Simulation summary

When Zr2Si on Si(110), with segregated In is calculated with r2SCAN with HSE06 band edges (remark: this method failed its lab check), the electron barrier is 0.40 eV and the hole barrier is 0.72 eV. When the Hf₅Te₄(110) (I4/m)/SrO(100) (Fm3̄m) contact is calculated with r2SCAN+rVV10 with HSE06 band edges (remark: this method failed a lab check: a barrier's change between two metals on one substrate), the electron barrier is -0.05 eV and the hole barrier is 4.82 eV. We ran r2SCAN with HSE06 band edges on Ru on SiGe(110) and found that its electron barrier is 0.78 eV and its hole barrier is 0.26 eV. We ran r2SCAN with HSE06 band edges on MgEr/InAlP₂(001) (remark: this method failed its lab check; 4f levels left out) and found that its electron barrier is 0.82 eV and its hole barrier is 1.41 eV. We ran r2SCAN+rVV10 with HSE06 band edges on monolayer MoSSe (S side down) on Mg(0001) (remark: this method failed a lab check: a barrier's change between two contacts, against spectra) and found that its electron barrier is 0.275 eV and its hole barrier is 1.672 eV. When the NbGe₂(101̄0) (P6₂22)/Sr₂Ta₂O₇(010) (Cmcm) contact is calculated with r2SCAN+rVV10 with HSE06 band edges (remark: this method failed a lab check: a barrier's change between two metals on one substrate), the electron barrier is -0.01 eV and the hole barrier is 4.37 eV. When Re(0001) on TiO2-ended SrTiO3(001) (cubic perovskite structure) is calculated with r2SCAN+rVV10 with HSE06 band edges, the electron barrier is 0.29 eV. We ran r2SCAN+rVV10 with HSE06 band edges on the Ta₂Se(001) (P4/nmm)/InAs(110) (F4̄3m) contact (remark: this method failed a lab check: a barrier's change between two metals on one substrate) and found that its electron barrier is -0.63 eV and its hole barrier is 0.92 eV. When the Au(100) (Fm3̄m)/NdSF(001) (P4/nmm) contact is calculated with r2SCAN+rVV10 with HSE06 band edges (remark: this method failed a lab check: a barrier's change between two metals on one substrate; 4f levels left out), the electron barrier is 0.06 eV and the hole barrier is 1.99 eV. We ran r2SCAN with HSE06 band edges on ZrGe/Si(111) and found that its electron barrier is 0.24 eV and its hole barrier is 0.87 eV. When TiAl/ZnTe(110) is calculated with r2SCAN with HSE06 band edges (remark: this method failed a lab check: a barrier's change between two contacts on one III–V crystal; this method failed a lab check: a barrier's change between two nitrides or other such compounds on Si or Ge), the electron barrier is 1.10 eV and the hole barrier is 0.86 eV. We ran r2SCAN+rVV10 with HSE06 band edges on the TaSi₂(101̄0) (P6₄22)/Si₃N₄(101̄0) (P31c) contact (remark: this method failed a lab check: a barrier's change between two metals on one substrate) and found that its electron barrier is 3.48 eV and its hole barrier is 2.66 eV. When the ML GaS/WSi₂(110) interface is calculated with r2SCAN+rVV10 with HSE06 band edges (remark: this method failed a lab check: a barrier's change between two contacts, against spectra), the electron barrier is 0.639 eV and the hole barrier is 2.635 eV. When Cmcm HfTe5(010) on Fm-3m Mg2Si(111) is calculated with r2SCAN+rVV10 with HSE06 band edges (remark: this method failed a lab check: a barrier's change between two metals on one substrate), the electron barrier is 0.53 eV and the hole barrier is 0.01 eV. When Zr₅Si₃/AlGaSb₂(110) is calculated with r2SCAN with HSE06 band edges (remark: this method failed a lab check: a barrier's change between two contacts on one III–V crystal; this method failed a lab check: a barrier's change between two nitrides or other such compounds on Si or Ge), the electron barrier is 0.11 eV and the hole barrier is 0.73 eV. We ran r2SCAN+rVV10 with HSE06 band edges on Sn(100) on BP(110) (zinc blende structure) and found that its electron barrier is 1.31 eV. We ran r2SCAN with hybrid band edges on Mg₀.₆Zr₀.₄O₁.₄ on a ML MoS₂ substrate (remark: a learned potential made the glass; this method failed its lab check) and found that its electron barrier is 2.899 eV and its hole barrier is 1.03 eV. We ran r2SCAN+rVV10 with HSE06 band edges on the polar orthorhombic hafnia-type HfO₂(110)–Ru(0001) interface and found that its electron barrier is 2.91 eV. We ran r2SCAN+rVV10 with HSE06 band edges on Fm-3m ThP(100) on I-42m Cu2WS4(001) (remark: this method failed a lab check: a barrier's change between two metals on one substrate) and found that its electron barrier is 0.37 eV and its hole barrier is 1.94 eV. We ran r2SCAN with HSE06 band edges on Hf₅Si₃/Si(100), with interfacial Sn (remark: this method failed its lab check) and found that its electron barrier is 0.30 eV and its hole barrier is 0.82 eV. When WSi2 on Si(001), with segregated In is calculated with r2SCAN with HSE06 band edges (remark: this method failed its lab check), the electron barrier is 0.62 eV and the hole barrier is 0.49 eV. We ran DFT-r2SCAN on Ga-doped CoSi₂/Si(001) interface with a half-filled Co plane (Ga on Si site) (areal density 1.69 × 10¹⁴ cm⁻²) (remark: an idealized interface; this method failed its lab check) and found that its electron barrier is 0.64 eV and its hole barrier is 0.14 eV. We ran r2SCAN with HSE06 band edges on TaSi₂/Si(110), with interfacial P (remark: this method failed its lab check) and found that its electron barrier is 0.37 eV and its hole barrier is 0.75 eV. When the W(110) (Im3̄m)/MoS₂(0001) (R3m) contact is calculated with r2SCAN+rVV10 with HSE06 band edges (remark: this method failed a lab check: a barrier's change between two metals on one substrate), the electron barrier is 0.67 eV and the hole barrier is 0.74 eV.